Ba1 O3 Pb1 (R-3, No. 148)
functional: DFT-r2SCAN
formation energy: -1.85 eV per atom

Ca1 Pt4 Y3 Zn2 (C2, No. 5)
functional: DFT-HSE06
formation energy: -1.12 eV per atom

Cu2Sb-type MnGeAl (P4/nmm)
functional: DFT-r2SCAN
formation energy: 0.18 eV per atom

Ta2VMnCo2 (C2/m)
functional: optB88-vdW
remark: doubtful: it includes the strain energy of another functional's geometry
formation energy: -0.26 eV per atom